r2SCAN run on Mg2CoZn3 (R-3m) finished: magnetic moment = 0.00 μB per atom
HSE06 run on LiBeP (P4/nmm) finished: magnetic moment = 0.00 μB per atom
r2SCAN run on RuNbO4 (I4_1md) (remark: the magnetic order is undecided) finished: magnetic moment = 0.17 μB per atom
r2SCAN run on Cd5SeS4 (Cmc2_1) finished: magnetic moment = 0.00 μB per atom
r2SCAN run on CdAlBiTe (Pca2_1) finished: magnetic moment = 0.00 μB per atom
r2SCAN run on RbTbSe2 (R-3m) (remark: 4f moments left out) finished: magnetic moment = 0.00 μB per atom
HSE06 run on Zn2SnSiN4 (Pmn2_1) finished: magnetic moment = 0.00 μB per atom
r2SCAN run on body-centered tetragonal Sn (I4/mmm) finished: magnetic moment = 0.00 μB per atom
r2SCAN run on Al8BiP7 (F-43m) finished: magnetic moment = 0.00 μB per atom
HSE06 run on TaNbO4 (I4_1md) finished: magnetic moment = 0.00 μB per atom
r2SCAN run on BaNd2ZnS5 (I4/mcm) (remark: 4f moments left out) finished: magnetic moment = 0.00 μB per atom
r2SCAN run on CaMnSb2 (P4/nmm) finished: magnetic moment = 0.00 μB per atom